formula, symmetry, case, functional, remark, result
amorphous gallium zinc oxide with an atomic Ga:Zn ratio of 1:2, -, "O atom (bonded to 2 Ga and 1 Zn at 1.83 to 1.96 Å), pristine structure from quench run 4", LAK on r2SCAN geometries, such values missed their lab check; a learned potential made the glass, NQCC C_Q for ¹⁷O 5.26 MHz
gaseous Sn(CH3S)(CH3)3, -, -, ωB97X-D3(BJ), -, μ 2.20 D
amorphous In-Ga-Zn oxide (In:Ga:Zn = 2:3:1), -, "O atom (bonded to 3 In; 3.11 Å from the defect) at interstitial H (charge -1; as H on metal; nearest metals Zn at 1.7 Å, Zn at 2.0 Å, In at 2.4 Å, In at 2.8 Å and Ga at 3.6 Å)", HSE06 on r2SCAN geometries, such values missed their lab check; a learned potential made the glass; usually not the lowest form at this charge; includes a lasting rearrangement of the glass, NQCC C_Q for ¹⁷O 4.28 MHz
bare InAs(110), -, "band of the In-O stretch of O bonded to In and Mo (mixed with the skeletal bend at Mo bonded to As, Cl and two O; skeletal bend at In bonded to three As and O; one mode per cell) at the reacting site after the step MoO2Cl2 → MoO2Cl* + Cl*, lateral cell size 1.6 nm²", GGA-PBEsol, "not checked against measurements; the product may have lower forms; rough, from few k-points", "integrated IR absorption intensity per cell, summed over both in-plane polarisations 67 km/mol"
substitutional phosphorus on an titanium site in a-TiSi, -, mean of the per-site values, PBEsol on r2SCAN geometries, not checked against measurements; a learned potential made the glass, substitutional energy with respect to bulk phosphorus and bulk titanium 1.02 eV
a-SiO2 (4.1 OH/nm²), -, "C atom (in C2H6NSb; bonded to 3 H and N; one of 2 alike) of the adsorbed product of the step O-H* + O-Sb(NMe2)2* → (O)2Sb(NMe2)* + HNMe2 (earlier: Sb(NMe2)3 binds at O-H and loses NMe2 as HNMe2), surface coverage 0.69 nm⁻²", r2SCAN+rVV10, "one small patch, and a learned potential made the glass; the surface is metastable, as it has a lower form; the product may have lower forms", min. C-H bond distance 1.09 Å; maximum C–H bond length 1.10 Å; bonded C–N distance 1.45 Å; vertical distance above the highest heavy atom of the adsorbate-free surface 2.3 Å
"In2O3(111) (bixbyite, fluorinated, bridging F at 3.4 nm⁻²)", -, "surface In atom (bonded to 5 O, and to 2 O of the adsorbate; 1.5 Å below the adsorbate-free surface's top heavy atom) beside reacted hexafluoroacetylacetone (enol) (split into C5HF6O2 (on In) and H (on O)), surface coverage 0.56 nm⁻²", r2SCAN ΔSCF on r2SCAN+rVV10 geometries, "its lab check passed, but had no case like this; other products may be lower", E_B(In 3d5/2) − E_B(substrate In 3d5/2) 0.77 eV; In 3d5/2 BE shift from the substrate line (initial-state part only) 0.66 eV; final-state term of ΔE_B(In 3d5/2) relative to the substrate peak 0.11 eV
SiH3CH3* dissociation into SiH2CH3* and H* on Si-terminated TaSi2(10-12) with 6.5 preadsorbed I atoms per nm², -, simulation cell of 1.53 nm² in the surface plane, harmonic transition-state theory on rev-vdW-DF2, "this method missed its lab check on clean surfaces' barriers; the surface itself rearranges; an adsorbed state may be short-lived; the barrier may be far too high, as the path may not begin at the reactant's lowest pose; the layer rearranges into a higher form than its reference, and a lower one may exist; the search may have missed a lower arrangement of the layer; the barrier may be far too high, as the top wasn't joined to the reactant; getting through the layer probably has a higher barrier; no saddle, as the path falls straight to the products", log10 k_f(200 °C) in s⁻¹ -1.8; log10 k_f(300 °C) in s⁻¹ 0.2; log10 k_f(400 °C) in s⁻¹ 1.6
amorphous indium zinc oxide with an atomic In:Zn ratio of 1:1, -, "O atom (bonded to 2 In and 2 Zn; 2.99 Å from the defect) at an O vacancy holding one H (charge +1; as H on metal; the missing O was bonded to 2 In and 2 Zn; nearest metals Zn at 1.9 Å, In at 2.1 Å, Zn at 2.6 Å, In at 3.0 Å and In at 3.6 Å)", r²SCAN, such values missed their lab check; a learned potential made the glass, NQCC C_Q for ¹⁷O 1.93 MHz; η (EFG) 0.20
adsorbate-free Ir(111), -, "band of the rock of CH3 bonded to C (the 3rd highest in wavenumber of 3 such; 4 modes per cell) at the reacting site before the step ZnEt* → Zn* + Et* (earlier: ZnEt2 dissociates at its bond to Et), lateral cell size 1.0 nm²", r2SCAN+rVV10, such values missed their lab check in r2SCAN+rVV10; noisy force constants, ω_harm (intensity-weighted mean) 940 1/cm; harmonic wavenumber after deuteration (H → D) 696 1/cm
H-covered (000-1) surface of GaN, -, "reaction SiH2(g) + H* → SiH3* (insertion in a surface bond) at a surface N atom, three out of four top-layer atoms carry H, 1.05 nm² simulation cell", ωB97M-V//r2SCAN+rVV10, not checked against measurements, forward reaction barrier from the adsorbed state 3.23 eV; reverse reaction barrier 3.56 eV
α-Al2O3, R-3c, "Cu on Al's site, net spin 1 μB at charge +1 and 2 μB at charge 0", DD-r2SCAN, -, "configuration coordinate displacement ΔQ for the +1/0 transition 1.84 amu^½ Å; max. atomic displacement, +1/0 0.16 Å"
Al2MgO4 spinel, -, bismuth atom occupying a magnesium lattice site, G0W0 from r2SCAN + r2SCAN relaxation energies, "spin-orbit coupling matters here, and is left out; the host's gap may be too narrow; not converged with the cell's size; not checked against measurements", ε(+2/+1) − E_v 2.18 eV; ε(+1/0) − E_v 6.70 eV; ε(0/−1) − E_v 7.34 eV
amorphous phase of InGaZnO4 (270 K/ps quench), -, "Ga atom (neighbours O at 1.82, 1.92, 1.95, 2.00 and 2.02 Å; nearest metal Ga at 2.78 Å; 6.78 Å from the defect) at an O vacancy holding one H (charge 0; as H on metal; the missing O was bonded to 2 In, 1 Ga and 1 Zn; nearest metals Ga at 1.8 Å, Zn at 2.0 Å, In at 2.3 Å, In at 3.6 Å and In at 3.7 Å)", LAK on r2SCAN geometries, not checked against measurements; a learned potential made the glass; the isotropic part lacks core polarization; this form is never the stable one in HSE06, ⁶⁹Ga Fermi-contact hyperfine constant 73.0 MHz; ⁶⁹Ga hyperfine tensor eigenvalue closest to zero 69.0 MHz; ⁶⁹Ga hyperfine tensor eigenvalue of second-largest magnitude 69.1 MHz; principal value of A(⁶⁹Ga) with the largest magnitude 80.9 MHz
Al3InP4, P-43m, "antimony atom occupying an indium lattice site, chemically ordered alloy", r²SCAN, -, d_NN(Sb–P) at q = +1 2.60 Å; antimony displacement from the lattice site in the +1 charge state 0.01 Å; d_NN(Sb–P) at q = 0 2.67 Å; antimony displacement from the lattice site in the 0 charge state 0.01 Å; d_NN(Sb–P) at q = -1 2.59 Å; antimony displacement from the lattice site in the -1 charge state 0.83 Å
planar-constrained hexagonal h-GaN with 25% of the cations replaced by Zn and 8.33% by W, -, "fully relaxed, single Ga32Zn12W4N48 SQS", HSE06 on r2SCAN+rVV10 geometries, not checked against measurements, "VBM relative to wurtzite, aligned at the anions 0.25 eV; shift of the conduction band minimum from its wurtzite-phase value, referenced to the anions -0.45 eV"
Zr at the (11-24)[1-100] symmetric tilt grain boundary in hcp Ru, -, "substituting for Ru 2.6 Å from the boundary plane, one solute atom per 0.65 nm²", r²SCAN, this method missed its lab check, "dopant or impurity segregation energy, bulk Ru substitutional site as zero (negative if trapped) 0.05 eV"
a single Ti adatom on bare anatase TiO2(101), -, -, r2SCAN+rVV10, "this method missed its lab check on barriers; the search for paths was incomplete; the adatom is metastable, as it's lower once it enters or rearranges the surface; it may sink or react before it hops; a saddle lies slightly off the traced path; the program warned about an electronic state", hopping barrier along the easiest diffusion direction 2.024 eV
"In-Ga-Zn oxide (amorphous, 1:3:2 metal atomic ratio)", -, "O atom (bonded to 2 Ga and 1 Zn; 3.64 Å from the defect) at interstitial H (charge -1; as H on metal; nearest metals Zn at 1.7 Å, Zn at 1.7 Å, Ga at 2.6 Å, Ga at 3.0 Å and Zn at 3.6 Å)", r²SCAN, such values missed their lab check; a learned potential made the glass; usually not the lowest form at this charge, NQCC C_Q for ¹⁷O 4.98 MHz; η (EFG) 0.55
"monoclinic ZrO2, space group P21/c, with Mg on 6.25% and W on 6.25% of cation sites", -, "fully relaxed, single Zr28Mg2W2O64 SQS", r2SCAN+rVV10, -, "Q_Bader(Mg), mean 1.77 e; Q_Bader(Zr), mean 2.68 e; Q_Bader(W), mean 3.14 e; Q_Bader(O), mean -1.33 e"
a-SiCN:H with 21 at.% H (modeled as Si46N32C26H28), -, "reaction Si-N + HCl → Si-Cl + H-N of one molecule with one Si-N bond, at one 1.71 Å bond picked for a low transition state and as typical, with the attacked Si bonded to 1 H and 3 N, and the leaving N to 1 H and 2 Si at angles of 92° and 131° to the bond, before the molecule comes", r2SCAN+rVV10, the glass is a bond-switching model, attacked-Si Bader charge 2.97 e; q_Bader(leaving N) -2.02 e
first transition state in the aqueous cleavage of the Si-O bond of Si(OH)3-OSO2OH (a cluster model of SiO2 in sulfuric acid) by H3PO4 with H3O⁺, -, "3 further explicit waters, etchant at 1 mol/L, its parts already together, associative path; at this point: Si-O forms and H transfer", B3LYP-D4/C-PCM, -, Si–O distance to the leaving group 1.664 Å; modulus of the imaginary frequency ω_i 157 1/cm; length of the partially formed Si-O bond 2.326 Å; angle between the incoming and leaving groups at the reaction center 82 °
"In-Ga-Zn oxide (amorphous, 3:1:1 metal atomic ratio)", -, "O atom (bonded to 2 In, 1 Ga and 1 Zn; 2.73 Å from the defect) at an O vacancy (charge +2; the missing O was bonded to 3 In; nearest metals In at 2.4 Å, In at 2.5 Å, In at 3.0 Å, Zn at 3.1 Å and In at 3.2 Å)", r²SCAN, such values missed their lab check; a learned potential made the glass, NQCC C_Q for ¹⁷O 2.64 MHz; η (EFG) 0.65
hydroxylated (-111) surface of monoclinic HfO2 with 2.3 terminal and 2.3 bridging OH groups per nm², -, "C atom (in C8H20N2OTa; bonded to 3 H and C; C-C 1.53 Å; one of 3 alike) of the adsorbed product of the step O-Ta(NtBu)(NEt2)2* + H2O → O-Ta(NtBu)(NEt2)(OH)* + HNEt2 (earlier: Ta(NtBu)(NEt2)3 binds at O-H and loses NEt2 as HNEt2), surface coverage 0.76 nm⁻²", r2SCAN on r2SCAN+rVV10 geometries, the product may have lower forms, Bader charge on C in the ground state 0.01 e; atoms-in-molecules (AIM) charge on C with the core vacancy present and its charge counted -1.09 e; increase in the adsorbate's Bader electron population with the core hole (an overestimate of the charge transfer) 0.16; full span of initial-state C 1s XPS shifts within the set of like atoms (highest − lowest) 0.13 eV